{"formula": "vacant Si site near the interface of SiO2 on 4H-SiC(1-100)", "case": "at a depth of 2.8 Å in the 4H-SiC from interface 1, site bound to 4 C", "xc": "HSE06", "remark": "one site in one model; one charge is only metastable; this method missed its lab check", "Fermi level above the 4H-SiC VBM at which charge states -3 and -4 have equal formation energy [eV]": 3.52, "thermodynamic charge-transition level ε(-3/-4) below the conduction-band minimum of 4H-SiC [eV]": -0.38, "thermodynamic transition level ε(-3/-4) relative to the valence band maximum of amorphous SiO2 [eV]": 5.67, "(-3/-4) charge transition level below the CBM of amorphous SiO2 [eV]": 1.80}